When a H interstitial defect (H_i) in V2AlC (space group #194) (a further low-energy site, H surrounded by 3 Al and 2 V, offset 1.67 Å from the closest undisplaced Al position) is calculated with r²SCAN (remark: not checked against measurements), the relative energy (above r2SCAN's most stable site, which has H next to 3 V and 3 Al and 1 C; without zero-point energy) is 0.24 eV.
We ran PBEsol on rescaled r²SCAN geometries on interstitial F in TiSi2 (space group Fddd) (another low site, F next to 2 Si and 1 Ti, host Si displaced off the lattice sites, 1.14 Å from the nearest ideal Si site) (remark: not checked against measurements) and found that its relative energy (above r2SCAN's most stable site, which has F next to 1 Si and 2 Ti, host Si displaced off the lattice sites; without zero-point energy) is -0.04 eV.